Calculated properties

Q: What does r2SCAN on HSE06 geometries give for Hf on C's site in C (Fd-3m) (charge +1, spin 1/2, about Cs symmetry, nucleus: C with 4 C at 1.51 to 1.55 Å, 2.19 Å from the atom with the most spin, mean of 2 alike) (remark: in a test radical the isotropic part was over 25% off the all-electron value)?
A: The isotropic ¹³C hyperfine coupling constant is 6.84 MHz and the ¹³C anisotropic hyperfine parameter b (A∥ = a + 2b) is 2.41 MHz.

Q: What does DD-PBE0 on HSE06 geometries give for Mo on Si's site in 4H-SiC (P63mc) (4H polytype, charge 0, spin 1, on the quasi-cubic site of Si, about C3v symmetry, nucleus: C with 4 Si at 1.88 to 1.89 Å, 4.86 Å from the atom with the most spin, mean of 3 alike)?
A: The isotropic ¹³C hyperfine coupling constant is 1.54 MHz, the ¹³C anisotropic hyperfine parameter b (A∥ = a + 2b) is 0.33 MHz and the N↑ − N↓ in the atom's Voronoi cell is 0.004 electrons.